Within PBEsol, tetragonal AlCo$_{2}$La$_{2}$Ge in P4mm, #99 is found to have a ρ of 6.79 g/cm^3 and a DOS at E$_{F}$ of 0.67 per eV per atom.